1. interstitial H near the interfaces of ZrO2 on an interfacial SiO2 layer on Si(001), 0.7 Å into amorphous SiO2 from interface 2, the first SiO2/ZrO2 interface, bonded to 1 O at charge +1 and to 1 Zr at charge -1: r²SCAN (remark: one site in one model; shallow levels aren't counted; its depth differs with its charge) equilibrium trap charge state with EF at Ev of Si 1 e, equilibrium defect charge for the Fermi level at EC of Si -1 e